At the DFT (r2SCAN) level, interstitial O in amorphous InGaZnO4 of low density (5.53 g/cm³) (at a site where it rests at charge 0 as a peroxide ion, with O bonded to Zn at 2.00 Å, Ga at 2.05 Å, In at 2.38 Å, and O bonded to Zn at 1.97 Å, Zn at 2.11 Å) (remark: a learned potential made the glass; not checked against measurements, and a related check on crystals missed; the RPA puts such levels lower in energy; one site in one model; includes a lasting rearrangement of the glass) shows a (-2/0) thermodynamic transition level below the conduction band edge of 0.89 eV.